DFT results

Task: estimate the r2SCAN ΔSCF on r2SCAN+rVV10 geometries result for a surface Hf atom (bonded to 6 O, and to Cl of the adsorbate; 1.8 Å below the adsorbate-free surface's top heavy atom) beside the adsorbed product of the step O-HfCl3* + H2O → O-HfCl2(OH)* + HCl (earlier: HfCl4 binds at O-H and loses Cl as HCl) on hydroxylated monoclinic HfO2(-111), with 2.3 terminal OH and 2.3 bridging OH per nm² (coverage 0.76 per nm²) (remark: its lab check passed, but had no case like this; the product may have lower forms; less sure for a transition metal in a compound).
Answer: ΔEB(Hf 4f7/2) relative to the substrate line 0.20 eV, initial-state Hf 4f7/2 chemical shift referenced to the substrate signal 0.17 eV and relaxation contribution to the Hf 4f7/2 chemical shift with respect to the substrate peak 0.03 eV